First-principles data

Calculations on monoclinic LiO3Ta (space group C2/c, #15) (-3% biaxial strain parallel to (100), zero out-of-plane strain) with GGA-PBE (remark: doubtful) yield an orientationally averaged effective hole mass (harmonic average) of 2.101 m0. Calculations on tetragonal O4RuTi (space group P-42_1m, #113) (ε_biax = +1% in the (100) plane) with TPSS yield a computed electronic band gap of 0.00 eV. Calculations on Rb5CuSe3 (space group P-62m) (+3% biaxial strain in the (11-20) plane) with GGA-PBEsol (remark: doubtful: the gap is so narrow that the bands may be inverted) yield an electron band mass of 0.20 m0. With GGA-PBE, we obtain for ferberite (FeO4W) (NM calculation) (remark: doubtful) a density of electronic states g(E) within roughly 0.4 eV on either side of the Fermi level of 0.619 states/eV per atom. Calculations on trigonal AsB2N (space group P-3m1, #164) with vdW-DF-C09 yield a density of electronic states g(E) within roughly 0.2 eV on either side of the Fermi level of 0.097 states/eV per atom. With vdW-DF-cx, we obtain for wurtzite GaN (space group P6_3mc, #186) (under uniaxial strain of +1% in the [11-20] direction) a computed electronic band gap of 1.76 eV. In the lab, unstrained GaN (wurtzite, P63mc) shows a band gap of 3.4 eV (at Γ). With MACE-MPA-0 (machine-learned potential), we obtain for tetragonal HfS4W (space group I-4, #82) a lowest zone-center optical phonon frequency (negative if imaginary) of 67.95 1/cm. With AM05, we obtain for cubic Pd3V (space group Pm-3m, #221) (remark: not the ground state) a density of electronic states g(E) within roughly 0.2 eV on either side of the Fermi level of 1.216 states/eV per atom, a ⟨vF⟩ of 2.200 10⁵ m/s, an electron spin polarization in an energy window around EF of 88.68 % and a largest local spin magnetic moment μ_spin of 1.458 μ_B. Calculations on tetragonal Ba2HfO4 (space group I4/mmm, #139) with vdW-DF yield a computed smallest valence-to-conduction band gap at the same k-point of 3.764 eV. Calculations on hexagonal MgS (space group P6_3mc, #186) (ε_biax = -2% in the (0001) plane) with GGA-PBEsol yield an εs of 6.6. In the lab, unstrained MgS (rock salt, Fm-3m) shows a static permittivity of 11. Calculations on Tl2Cu2SnS4 (space group Ibam) with LDA (remark: doubtful: it includes the strain energy of another functional's geometry) yield a formation energy of -0.36 eV atom⁻¹. Calculations on tetragonal GeN8Si5 (space group I-4, #82) (ε_biax = +1.5% in the (100) plane) with r²SCAN (remark: doubtful) yield an orientationally averaged effective hole mass (harmonic average) of 1.373 m0. With GGA-PBE, we obtain for monoclinic CN2NbW2 (space group Cm, #8) (+1.5% biaxial strain parallel to (001), zero out-of-plane strain) a density of electronic states g(E) within roughly 0.2 eV on either side of the Fermi level of 0.314 states/eV per atom. With PBE+D3(BJ), we obtain for orthorhombic MoNbSe8Ta2 (space group Imm2, #44) a longest Mo bond length in the first coordination shell of 2.551 Å. Calculations on W2Mo2S7Se (space group Cm) (-1% uniaxial strain along [001]) with GFN1-xTB (tight binding) yield a computed electronic band gap of 1.81 eV. With LDA, we obtain for trigonal Fe2Mn (space group P-3m1, #164) (ε_biax = -3% in the (0001) plane) a density of electronic states g(E) within roughly 0.2 eV on either side of the Fermi level of 1.519 states/eV per atom, a ⟨vF⟩ of 3.170 10⁵ m/s, an elastic strain energy of 46.02 meV per atom and a ⟨σ∥⟩ (tension positive) of -26.41 GPa.